α-cristobalite SiO2(101) with 4.9 NH2 per nm², reacted atomic O (turned into H2NO (with NH2 from the slab, on Si)), coverage 0.61 per nm² | r2SCAN on r2SCAN+rVV10 geometries (remark: one of several forms of this termination; the surface is metastable, as it has a lower form; other products may be lower) | adsorbate-induced VL shift vs. the surface before adsorption: 0.11 eV